dried non-crystalline SiO₂ featuring exposed, strained Si sites and free OH groups at an areal density of 1.4 nm⁻², SiH4 adsorbed, 1.45 nm² supercell, gas pressure 10 Pa; transition-state theory on r²SCAN+rVV10 (remark: not checked against measurements; one patch of a glass that a learned potential made; the slab has a lower form); log₁₀ of the equilibrium fractional surface coverage of the undissociated molecule at 250 °C, reactions excluded -7.5
bare Co(0001) surface, TiCl4 adsorbed, 0.84 nm² supercell, gas pressure 10 Pa; transition-state theory on rev-vdW-DF2//r²SCAN+rVV10 (remark: this method missed its lab check on desorption); log₁₀ of the equilibrium fractional surface coverage of the undissociated molecule at 250 °C, reactions excluded 0.0
bare Cu(111) surface, bis(ethylcyclopentadienyl)ruthenium adsorbed on a full inhibitor layer of ethanethiol (bound by EtSH → C2H5S* + ½ H2; 6.1 per nm²), 1.48 nm² supercell, gas pressure 10 Pa; transition-state theory on optB88-vdW//r²SCAN+rVV10 (remark: not checked against measurements; with estimated vibrations); log₁₀ of the equilibrium fractional surface coverage of the undissociated molecule at 250 °C, reactions excluded -9.2
amorphous Ta2O5 with 4.7 OH per nm², MoCl5 adsorbed, 1.27 nm² cell, gas at 10 Pa; transition-state theory on HSE06-D3(BJ)//r²SCAN+rVV10 (remark: not checked against measurements; includes a surface proton's move; one patch of a glass that a learned potential made; the slab has a lower form); log₁₀ of the equilibrium fractional surface coverage of the undissociated molecule at 250 °C, reactions excluded 0.0
bare Ru(0001) surface, tetrakis(dimethylamido)hafnium adsorbed on a full inhibitor layer of isopropanol (bound by iPrOH → C3H7O* + ½ H2; 3.8 per nm²), less one molecule per cell,, 1.57 nm² supercell, gas pressure 10 Pa; transition-state theory on r²SCAN+rVV10 (remark: not checked against measurements; it binds more strongly between the inhibitors; rates may be too high at low temperature; the inhibitors move aside, over an unknown barrier; with estimated vibrations); log₁₀ of the equilibrium fractional surface coverage of the undissociated molecule at 250 °C, reactions excluded -7.3
amorphous Al2O3 with 7.2 OH per nm², MoCl5 adsorbed on a full inhibitor layer of acetylacetone (enol) (bound by Hacac + OH* → C5H7O2* + H2O; 3.6 per nm²), less one molecule per cell,, 1.11 nm² cell, gas at 10 Pa; transition-state theory on rev-vdW-DF2//r²SCAN+rVV10 (remark: not checked against measurements; a better pose may have been missed; one patch of a glass that a learned potential made; the adsorbed precursor has a lower state, perhaps behind a barrier; the slab has a lower form; with estimated vibrations); log₁₀ of the equilibrium fractional surface coverage of the undissociated molecule at 400 °C, reactions excluded -8.9
Cu₂O(100) with 5.6 bridging OH/nm² (model of native copper oxide), tetrakis(dimethylamido)molybdenum adsorbed, 1.43 nm² supercell, gas pressure 10 Pa; transition-state theory on r²SCAN+rVV10 (remark: not checked against measurements); log₁₀ of the equilibrium fractional surface coverage of the undissociated molecule at 250 °C, reactions excluded -4.0
a-Si₃N₄ with 4.3 NH₂/nm² and 4.3 NH/nm², bis(cyclopentadienyl)dimethylhafnium adsorbed on a full inhibitor layer of acetylacetone (enol) (bound by Hacac + NH2* → C5H7O2* + NH3; 3.4 per nm²), less one molecule per cell,, 1.16 nm² supercell, gas pressure 10 Pa; transition-state theory on optB88-vdW//r²SCAN+rVV10 (remark: not checked against measurements; one patch of a glass that a learned potential made; the slab has a lower form; with estimated vibrations); log₁₀ of the equilibrium fractional surface coverage of the undissociated molecule at 250 °C, reactions excluded -4.9
OH-terminated a-MoO₃ (4.1 OH/nm²) as a model for molybdenum native oxide, HfCl4 adsorbed on a full inhibitor layer of acetic acid (bound by AcOH + OH* → C2H3O2* + H2O; 4.1 per nm²), 1.46 nm² supercell, gas pressure 10 Pa; transition-state theory on HSE06-D3(BJ)//r²SCAN+rVV10 (remark: not checked against measurements; a structure isn't fully relaxed; one patch of a glass that a learned potential made; the reference layer relaxed to a lower form; with estimated vibrations); log₁₀ of the equilibrium fractional surface coverage of the undissociated molecule at 250 °C, reactions excluded -3.6
bare TiN(100) surface, bis(ethylcyclopentadienyl)ruthenium adsorbed on a full inhibitor layer of HCOOH (bound by HCOOH → CHO2* + ½ H2; 5.6 per nm²), less one molecule per cell,, 1.78 nm² supercell, gas pressure 10 Pa; transition-state theory on optB88-vdW//r²SCAN+rVV10 (remark: not checked against measurements; with estimated vibrations); log₁₀ of the equilibrium fractional surface coverage of the undissociated molecule at 250 °C, reactions excluded -4.7
bare Mo(110) surface, bis(ethylbenzene)molybdenum adsorbed on a full inhibitor layer of ethanol (bound by EtOH → C2H5O* + ½ H2; 5.9 per nm²), 1.54 nm² supercell, gas pressure 10 Pa; transition-state theory on r²SCAN+rVV10 (remark: not checked against measurements; with estimated vibrations); log₁₀ of the equilibrium fractional surface coverage of the undissociated molecule at 250 °C, reactions excluded -10.6
amorphous TiO2 with 4.1 OH per nm², H2 adsorbed on a full inhibitor layer of acetylacetone (enol) (bound by Hacac + OH* → C5H7O2* + H2O; 2.0 per nm²), 1.46 nm² cell, gas at 10 Pa; transition-state theory on rev-vdW-DF2//r²SCAN+rVV10 (remark: r2SCAN+rVV10 missed its lab check on layers' densities and losses; one patch of a glass that a learned potential made); log₁₀ of the equilibrium fractional surface coverage of the undissociated molecule at 250 °C, reactions excluded -7.9